First-principles data

[GFN1-xTB (tight binding)] W3SnSSe7 in P3m1, -2.4% biaxial strain in the (0001) plane (remark: doubtful: it relaxed to a cell whose proportions differ from the given one's by over 8%): volume = 18.6 Å³ per atom
[PBEsol] ordered CdS₀.₅Se₀.₅ in P4̄m2, (001) in-plane biaxial strain of +1.5%: energy relative to the unstrained cell = 1.452 meV/atom, mean in-plane stress, positive in tension = 0.662 GPa
[PET-OMAD-S (machine-learned potential)] Mg₂AsH in P4/mmm: elastic constant C44 = 20.73 GPa, Poisson's ratio (Hill average) = 0.247, longitudinal speed of sound in a polycrystal = 5.670 km/s, transverse speed of sound in a polycrystal = 3.288 km/s, elastic Debye temperature = 430.8 K
[GW (G0W0 from LDA)] tetragonal PbTiO₃, +3% (110) biaxial strain, out-of-plane dimension fixed: calculated smallest direct gap = 3.889 eV
[rev-vdW-DF2] MgGe₂HfO₅ in P3m1: volume = 15.2 Å³ per atom
[rev-vdW-DF2] Sn2SSe in Pmn21, -1% biaxial strain in the (010) plane: volume = 25.7 Å³ per atom
[r²SCAN] HfNbTi2O8 in Pmmm, -2.4% biaxial strain in the (001) plane: density of states within about 0.4 eV of the Fermi level = 0.368 states/eV per atom, energy relative to the unstrained cell = 26.81 meV/atom, mean in-plane stress, positive in tension = -16.23 GPa
[PBE] CdCuZnTe3 in Imm2, +1% uniaxial strain along [010], other dimensions held: density of states within about 0.2 eV of the Fermi level = 0.510 states/eV per atom
[PBEsol] Sr₃ZrTi₂O₉ in P3̄m1: formation energy = -3.27 eV per atom
[PBE0] HfSSe in P3m1: calculated band gap = 2.08 eV
[rev-vdW-DF2] MgPb₃O₄ in I4mm, (001) in-plane biaxial strain of +1.5%: lattice constant a = 5.778 Å, lattice constant c = 9.345 Å, density = 7.556 g/cm³, mean distance to the nearest neighbour = 2.151 Å, shortest distance from Pb to its first shell of neighbours = 2.356 Å, longest distance from Pb to its first shell of neighbours = 2.365 Å
[EAM (force field)] Fe₆Co₂PtNi₃ in Pm: volume = 11.4 Å³ per atom
[PBEsol] Ru₃CoNi₄ in P2/m: formation energy = 0.15 eV per atom
[PBE] CuH2AsO4 in Pna21, -1.5% uniaxial strain along [010] (remark: doubtful: the gap is so narrow that the bands may be inverted): hole mass (harmonic mean over directions) = 4.441 m_e
[GLLB-SC] Pb2SSe in Fd-3m: hole mass (harmonic mean over directions) = 0.141 m_e
[LAK] GeHf3O8 in Amm2 (remark: doubtful: it includes the strain energy of another functional's geometry): energy relative to the Pmmm order = -6.918 meV/atom
[HSE06@PBE] GaAl₂P₃ in I4̄m2: calculated smallest direct gap = 2.594 eV
[HSE06@PBE] ordered Ge₀.₅Si₂.₅N₄ in I4̄: calculated smallest direct gap = 5.510 eV
[RPBE] Ga₂AlPAs₂ in Imm2, (001) in-plane biaxial strain of +1%: electron effective mass = 0.06 electron masses
[PET-OMAD-S (machine-learned potential)] In₂GaS₃ in P3̄m1: volume = 20.9 Å³ per atom
[PBE] HfTa₅N₆ in P6̄m2: volume = 10.9 Å³ per atom
[PBE] Pd₃Cu in Cmmm, (001) in-plane biaxial strain of -1.6% (remark: doubtful): energy relative to the unstrained cell = 6.276 meV/atom
[PBE] LuIn2Ga in P4/mmm: density of states within about 0.2 eV of the Fermi level = 0.409 states/eV per atom, mean Fermi velocity = 7.434 10⁵ m/s
[revPBE] Y₂MnSe₄ in Fd3̄m: largest spin moment on one atom = 4.210 μB